DFT results

| compound | case | method | remark | result |
|---|---|---|---|---|
| amorphous Ga-Zn oxide (Ga:Zn = 5:1) | O atom (bonded to 3 Ga; 3.92 Å from the defect) at an O vacancy (charge +2; the missing O was bonded to 3 Ga; nearest metals Ga at 2.3 Å, Ga at 2.3 Å, Ga at 2.9 Å, Ga at 3.0 Å and Zn at 3.3 Å) | HSE06 on r²SCAN geometries | such values missed their lab check; a learned potential made the glass; includes a lasting rearrangement of the glass | oxygen-17 quadrupolar coupling C_Q 5.90 MHz |
| In-Ga-Zn oxide (amorphous, 5:1:3 metal atomic ratio) | O atom (bonded to 3 In and 1 Zn at 1.98 to 2.28 Å), defect-free, quenched sample 5 | r2SCAN | such values missed their lab check; a learned potential made the glass | oxygen-17 quadrupolar coupling C_Q -1.21 MHz; asymmetry η_Q of the quadrupole coupling tensor 0.82 |
| amorphous In-Ga-Zn oxide (In:Ga:Zn = 3:2:1) | O atom (bonded to 2 In and 2 Ga; 3.66 Å from the defect) at an O vacancy (charge 0; the missing O was bonded to 3 In and 1 Ga; nearest metals Ga at 1.6 Å, In at 2.0 Å, In at 2.6 Å, In at 2.6 Å and In at 3.6 Å) | LAK on r²SCAN geometries | such values missed their lab check; a learned potential made the glass | oxygen-17 quadrupolar coupling C_Q 1.78 MHz |
| InGaZnO4 (amorphous, low density, 4.75 g/cm³) | O atom (bonded to 2 In, 1 Ga and 1 Zn; 3.21 Å from the defect) at an O vacancy holding one H (charge +1; as H on metal; the missing O was bonded to 2 In and 1 Ga; nearest metals Ga at 1.7 Å, In at 2.2 Å, In at 2.3 Å, Ga at 3.0 Å and Zn at 3.1 Å) | HSE06 on r²SCAN geometries | such values missed their lab check; a learned potential made the glass | oxygen-17 quadrupolar coupling C_Q 4.65 MHz |
| amorphous gallium-zinc oxide (1:1 Ga:Zn) | O atom (bonded to 1 Ga and 2 Zn; 2.80 Å from the defect) at an O vacancy holding two H (charge +2; as one H on metal and a hydroxyl; the missing O was bonded to 2 Ga and 1 Zn; nearest metals Ga at 1.8 Å, Zn at 2.2 Å, Ga at 2.9 Å, Zn at 3.1 Å and Ga at 3.2 Å) | LAK on r²SCAN geometries | such values missed their lab check; a learned potential made the glass | oxygen-17 quadrupolar coupling C_Q 4.42 MHz |
| amorphous form of In2O3 | O atom (bonded to 4 In; 3.72 Å from the defect) at interstitial H (charge -1; as a hydroxyl; nearest metals In at 2.7 Å, In at 2.8 Å, In at 2.9 Å, In at 3.2 Å and In at 3.7 Å) | r2SCAN | such values missed their lab check; a learned potential made the glass; metals trap two of the electrons, and in HSE06 such forms are almost never as stable as charge +1 | oxygen-17 quadrupolar coupling C_Q 2.10 MHz; asymmetry η_Q of the quadrupole coupling tensor 0.54 |
| In-Ga-Zn oxide (amorphous, 2:1:3 metal atomic ratio) | O atom (bonded to 1 In and 2 Zn at 1.90 to 2.11 Å), defect-free, quenched sample 4 | r2SCAN | such values missed their lab check; a learned potential made the glass | oxygen-17 quadrupolar coupling C_Q 3.50 MHz; asymmetry η_Q of the quadrupole coupling tensor 0.28 |
| amorphous indium-gallium oxide (1:2 In:Ga) | O atom (bonded to 2 In and 1 Ga; 3.52 Å from the defect) at an O vacancy with one H 4.3 Å away (charge +1; as H on metal; the missing O was bonded to 1 In and 2 Ga; the metals nearest to the vacant site are Ga at 1.9 Å, In at 2.0 Å, Ga at 2.3 Å, In at 2.9 Å and Ga at 3.5 Å) | r2SCAN | such values missed their lab check; a learned potential made the glass | oxygen-17 quadrupolar coupling C_Q 6.26 MHz; asymmetry η_Q of the quadrupole coupling tensor 0.52 |
| amorphous gallium-zinc oxide (1:5 Ga:Zn) | O atom (bonded to 1 Ga and 3 Zn; 2.44 Å from the defect) at an O vacancy (charge +2; the missing O was bonded to 5 Zn; nearest metals Zn at 2.3 Å, Zn at 2.3 Å, Zn at 2.4 Å, Zn at 2.6 Å and Zn at 2.7 Å) | LAK on r²SCAN geometries | such values missed their lab check; a learned potential made the glass; includes a lasting rearrangement of the glass | oxygen-17 quadrupolar coupling C_Q -3.47 MHz |
| amorphous Ga2O3 | O atom (neighbours Ga at 1.83 Å (which has 4 O), Ga at 1.94 Å (5 O), Ga at 2.09 Å (5 O); 1.63 Å from the defect) at an O vacancy (charge +2; the missing O was bonded to 3 Ga; nearest metals Ga at 1.9 Å, Ga at 1.9 Å, Ga at 2.0 Å, Ga at 3.1 Å and Ga at 3.2 Å) | LAK on r²SCAN geometries | such values missed their lab check; a learned potential made the glass | oxygen-17 quadrupolar coupling C_Q 4.63 MHz; asymmetry η_Q of the quadrupole coupling tensor 0.19 |
| amorphous indium-zinc oxide (2:1 In:Zn) | O atom (bonded to 4 In; 2.98 Å from the defect) at an O vacancy (charge +2; the missing O was bonded to 3 In and 1 Zn; nearest metals In at 2.3 Å, In at 2.3 Å, In at 2.6 Å, Zn at 2.7 Å and In at 3.3 Å) | HSE06 on r²SCAN geometries | such values missed their lab check; a learned potential made the glass; includes a lasting rearrangement of the glass; the sign means little, as η is near 1 | oxygen-17 quadrupolar coupling C_Q 1.33 MHz |
| In-Ga-Zn oxide (amorphous, 2:3:1 metal atomic ratio) | O atom (bonded to 3 Ga; 2.76 Å from the defect) at an O vacancy holding two H (charge +2; as one H on metal and a hydroxyl; the missing O was bonded to 1 In, 2 Ga and 1 Zn; nearest metals Ga at 1.8 Å, Ga at 2.3 Å, In at 2.4 Å, Zn at 2.8 Å and Ga at 3.4 Å) | r2SCAN | such values missed their lab check; a learned potential made the glass | oxygen-17 quadrupolar coupling C_Q 4.93 MHz; asymmetry η_Q of the quadrupole coupling tensor 0.41 |
| In-Ga-Zn oxide (amorphous, 1:4:1 metal atomic ratio) | O atom (bonded to 2 In and 1 Ga; 3.14 Å from the defect) at interstitial H (charge -1; as a hydroxyl; nearest metals Ga at 2.4 Å, Zn at 2.4 Å, Ga at 2.5 Å, Ga at 2.5 Å and In at 2.8 Å) | r2SCAN | such values missed their lab check; a learned potential made the glass; metals trap two of the electrons, and in HSE06 such forms are almost never as stable as charge +1 | oxygen-17 quadrupolar coupling C_Q 5.06 MHz; asymmetry η_Q of the quadrupole coupling tensor 0.69 |
| amorphous indium-zinc oxide (1:5 In:Zn) | O atom (bonded to 4 Zn; 2.85 Å from the defect) at an O vacancy holding two H (charge 0; as two H on metals; the missing O was bonded to 2 In and 2 Zn; nearest metals Zn at 1.9 Å, In at 2.2 Å, In at 2.5 Å, Zn at 2.7 Å and Zn at 3.6 Å) | HSE06 on r²SCAN geometries | such values missed their lab check; a learned potential made the glass | oxygen-17 quadrupolar coupling C_Q 2.67 MHz |
| amorphous gallium-zinc oxide (1:2 Ga:Zn) | O atom (bonded to 4 Zn at 1.87 to 2.06 Å), defect-free, quenched sample 4 | r2SCAN | such values missed their lab check; a learned potential made the glass | oxygen-17 quadrupolar coupling C_Q -2.73 MHz; asymmetry η_Q of the quadrupole coupling tensor 0.40 |
| amorphous indium-zinc oxide (5:1 In:Zn) | O atom (bonded to 4 In; 3.80 Å from the defect) at an O vacancy with one H 4.1 Å away (charge +1; as H on metal; the missing O was bonded to 4 In; the metals nearest to the vacant site are In at 2.2 Å, In at 2.3 Å, In at 2.5 Å, In at 2.7 Å and Zn at 2.9 Å) | LAK on r²SCAN geometries | such values missed their lab check; a learned potential made the glass | oxygen-17 quadrupolar coupling C_Q -2.06 MHz |
| In-Ga-Zn oxide (amorphous, 10:1:1 metal atomic ratio) | O atom (bonded to 2 In, 1 Ga and 1 Zn; 2.91 Å from the defect) at an O vacancy holding one H (charge -1; as H on metal; the missing O was bonded to 2 In and 1 Ga; nearest metals In at 1.6 Å, In at 2.1 Å, Ga at 2.4 Å, Zn at 3.6 Å and In at 3.9 Å) | LAK on r²SCAN geometries | such values missed their lab check; a learned potential made the glass; it may ionize in a larger cell; metals trap two of the electrons, and in HSE06 such forms are almost never as stable as charge +1 | oxygen-17 quadrupolar coupling C_Q 1.68 MHz |
| amorphous In-Ga oxide (In:Ga = 1:5) | O atom (bonded to 2 Ga at 1.82 to 1.85 Å), defect-free, quenched sample 5 | HSE06 on r²SCAN geometries | such values missed their lab check; a learned potential made the glass | oxygen-17 quadrupolar coupling C_Q 5.77 MHz |
| In-Ga-Zn oxide (amorphous, 1:1:2 metal atomic ratio) | O atom (bonded to 1 Ga and 2 Zn; 2.70 Å from the defect) at an O vacancy (charge 0; the missing O was bonded to 2 Ga and 1 Zn; nearest metals Ga at 1.5 Å, Ga at 1.7 Å, Zn at 2.0 Å, Zn at 3.5 Å and Ga at 3.6 Å) | HSE06 on r²SCAN geometries | such values missed their lab check; a learned potential made the glass; the sign means little, as η is near 1 | oxygen-17 quadrupolar coupling C_Q 3.77 MHz |
| amorphous indium-gallium oxide (1:1 In:Ga) | O atom (bonded to 3 In and 1 Ga; 3.43 Å from the defect) at interstitial H (charge +1; as a hydroxyl; nearest metals Ga at 2.5 Å, In at 2.7 Å, In at 2.7 Å, Ga at 2.8 Å and In at 3.1 Å) | r2SCAN | such values missed their lab check; a learned potential made the glass; the sign means little, as η is near 1 | oxygen-17 quadrupolar coupling C_Q -2.23 MHz; asymmetry η_Q of the quadrupole coupling tensor 0.92 |
| amorphous In-Ga oxide (In:Ga = 3:1) | O atom (bonded to 4 In; 3.62 Å from the defect) at interstitial H (charge -1; as a hydroxyl; nearest metals In at 2.6 Å, In at 2.6 Å, In at 2.7 Å, In at 2.7 Å and In at 3.1 Å) | r2SCAN | such values missed their lab check; a learned potential made the glass; metals trap two of the electrons, and in HSE06 such forms are almost never as stable as charge +1; includes a lasting rearrangement of the glass | oxygen-17 quadrupolar coupling C_Q 1.97 MHz; asymmetry η_Q of the quadrupole coupling tensor 0.58 |
| In-Ga-Zn oxide (amorphous, 1:3:6 metal atomic ratio) | O atom (bonded to 2 Ga and 2 Zn; 3.36 Å from the defect) at an O vacancy (charge +2; the missing O was bonded to 1 Ga and 3 Zn; nearest metals Zn at 2.0 Å, Zn at 2.0 Å, Ga at 2.2 Å, Zn at 2.8 Å and Ga at 3.0 Å) | LAK on r²SCAN geometries | such values missed their lab check; a learned potential made the glass; includes a lasting rearrangement of the glass | oxygen-17 quadrupolar coupling C_Q -2.63 MHz |
| amorphous In-Ga-Zn oxide (In:Ga:Zn = 1:1:4) | O atom (bonded to 1 In, 1 Ga and 1 Zn; 2.84 Å from the defect) at interstitial H (charge -1; as H on metal; nearest metals Zn at 1.6 Å, Zn at 1.7 Å, Ga at 3.0 Å, Ga at 3.1 Å and Zn at 3.6 Å) | LAK on r²SCAN geometries | such values missed their lab check; a learned potential made the glass; usually not the lowest form at this charge | oxygen-17 quadrupolar coupling C_Q 4.02 MHz |
| amorphous indium-zinc oxide (1:1 In:Zn) | O atom (bonded to 2 In and 2 Zn at 1.97 to 2.20 Å), defect-free, quenched sample 7 | HSE06 on r²SCAN geometries | such values missed their lab check; a learned potential made the glass | oxygen-17 quadrupolar coupling C_Q -2.23 MHz |
| amorphous indium-gallium oxide (2:1 In:Ga) | O atom (bonded to 3 In; 3.37 Å from the defect) at interstitial H (charge -1; as a hydroxyl; nearest metals In at 2.8 Å, In at 2.9 Å, Ga at 2.9 Å, In at 3.0 Å and In at 3.1 Å) | r2SCAN | such values missed their lab check; a learned potential made the glass; metals trap two of the electrons, and in HSE06 such forms are almost never as stable as charge +1; includes a lasting rearrangement of the glass | oxygen-17 quadrupolar coupling C_Q 5.85 MHz; asymmetry η_Q of the quadrupole coupling tensor 0.30 |
| In-Ga-Zn oxide (amorphous, 5:1:6 metal atomic ratio) | O atom (bonded to 2 In and 1 Ga; to 3 In and 1 Ga without the defect; 2.69 Å from the defect) at an O vacancy (charge 0; the missing O was bonded to 2 In and 1 Ga; nearest metals In at 1.6 Å, Ga at 1.7 Å, In at 2.4 Å, Zn at 3.3 Å and In at 3.6 Å) | r2SCAN | such values missed their lab check; a learned potential made the glass; it may ionize in a larger cell | oxygen-17 quadrupolar coupling C_Q -5.06 MHz; asymmetry η_Q of the quadrupole coupling tensor 0.54 |
| In-Ga-Zn oxide (amorphous, 2:1:1 metal atomic ratio) | O atom (bonded to 1 Ga and 2 Zn; to 2 Ga and 2 Zn without the defect; 2.58 Å from the defect) at an O vacancy (charge +2; the missing O was bonded to 1 In, 2 Ga and 1 Zn; nearest metals In at 1.9 Å, Ga at 2.2 Å, Zn at 2.2 Å, Ga at 2.3 Å and Zn at 2.9 Å) | HSE06 on r²SCAN geometries | such values missed their lab check; a learned potential made the glass | oxygen-17 quadrupolar coupling C_Q 2.81 MHz |
| In-Ga-Zn oxide (amorphous, 1:3:2 metal atomic ratio) | O atom (bonded to 2 Ga and 1 Zn at 1.83 to 1.95 Å), defect-free, quenched sample 6 | r2SCAN | such values missed their lab check; a learned potential made the glass | oxygen-17 quadrupolar coupling C_Q 5.67 MHz; asymmetry η_Q of the quadrupole coupling tensor 0.34 |
| amorphous indium-zinc oxide (1:3 In:Zn) | O atom (bonded to 2 In and 2 Zn; 3.67 Å from the defect) at interstitial H (charge +1; as a hydroxyl; nearest metals Zn at 2.4 Å, Zn at 2.5 Å, In at 2.6 Å, In at 2.7 Å and In at 2.7 Å) | LAK on r²SCAN geometries | such values missed their lab check; a learned potential made the glass | oxygen-17 quadrupolar coupling C_Q -2.67 MHz |
| In-Ga-Zn oxide (amorphous, 3:1:1 metal atomic ratio) | O atom (bonded to 3 In; 2.82 Å from the defect) at interstitial H (charge -1; as H on metal; nearest metals In at 1.8 Å, In at 1.9 Å, In at 3.1 Å, In at 3.3 Å and Ga at 3.4 Å) | HSE06 on r²SCAN geometries | such values missed their lab check; a learned potential made the glass; usually not the lowest form at this charge | oxygen-17 quadrupolar coupling C_Q 5.11 MHz |
| In-Ga-Zn oxide (amorphous, 1:2:1 metal atomic ratio) | O atom (bonded to 2 Ga and 1 Zn; 2.71 Å from the defect) at interstitial H (charge -1; as H on metal; nearest metals Ga at 1.6 Å, Zn at 2.6 Å, Ga at 2.8 Å, Zn at 2.9 Å and In at 3.0 Å) | r2SCAN | such values missed their lab check; a learned potential made the glass; usually not the lowest form at this charge; includes a lasting rearrangement of the glass | oxygen-17 quadrupolar coupling C_Q 4.78 MHz; asymmetry η_Q of the quadrupole coupling tensor 0.14 |